rev-vdW-DF2 predicts that the bismuth ruthenium oxide BiRuO3 (P4mm) has a density of states within about 0.2 eV of the Fermi level of 0.509 states/eV per atom. DFT (PBEsol) gives the barium gallium zirconium oxide BaGa2ZrO6 (R32) a volume of 11.6 Å³/atom. DFT (PBE) gives wurtzite CdTe (P63mc) (-1.5% uniaxial strain along [0001], other dimensions held) a mean distance to the nearest neighbour of 2.850 Å, a shortest distance from Te to its first shell of neighbours of 2.850 Å and a longest distance from Te to its first shell of neighbours of 2.854 Å. PET-MAD-S 1.6 (machine-learned potential) predicts that In4NP2As (R3m) has a shear modulus (Hill average) of 30.76 GPa, a Young's modulus (Hill average) of 80.58 GPa, an elastic constant C11 of 113.7 GPa, an elastic constant C12 of 48.59 GPa, an elastic constant C13 of 42.03 GPa and an elastic constant C33 of 145.0 GPa.